A vacant La site in potassium lanthanum sulfide KLaS$_2$ (space group R-3m) (under the most favorable growth conditions for the defect) was studied in r2SCAN+rVV10 with HSE06 band edges (remark: further charges may be stable), where its energy of formation for net charge +3 with the electron chemical potential at the VBM equals 0.63 eV, its energy of formation for net charge +2 with the electron chemical potential at the VBM equals 1.41 eV, its energy of formation for net charge +1 with the electron chemical potential at the VBM equals 2.00 eV, its energy of formation for net charge 0 with the electron chemical potential at the VBM equals 3.64 eV, its energy of formation for net charge -1 with the electron chemical potential at the VBM equals 4.80 eV and its energy of formation for net charge -2 with the electron chemical potential at the VBM equals 6.13 eV.